Nb₄TiHf [P1̄]
functional: r2SCAN
width of hyperbolic range: 0.00 eV
mean interband ε2 from 800 to 2500 nm: 57

NiV₂ [Fmmm]
functional: r2SCAN
width of hyperbolic range: 0.00 eV
mean interband ε2 from 800 to 2500 nm: 54

AgRh₂Sc₄ [R3̄m]
functional: r2SCAN
width of hyperbolic range: 0.00 eV
mean interband ε2 from 800 to 2500 nm: 28

In₂Pd₄YCa [P6̄m2]
functional: r2SCAN
width of hyperbolic range: 0.00 eV
mean interband ε2 from 800 to 2500 nm: 26

Ga₃Pt₄RhLa₂ [P4̄m2]
functional: r2SCAN
width of hyperbolic range: 0.00 eV
mean interband ε2 from 800 to 2500 nm: 40

PdTe₄ [Pmna]
functional: r2SCAN+rVV10
width of hyperbolic range: 0.00 eV
mean interband ε2 from 800 to 2500 nm: 44

Zr₇Hf₂ [P6̄2m]
functional: r2SCAN
width of hyperbolic range: 0.00 eV
mean interband ε2 from 800 to 2500 nm: 47

NiMg₁₁La [C2/m]
functional: r2SCAN
width of hyperbolic range: 0.00 eV
mean interband ε2 from 800 to 2500 nm: 53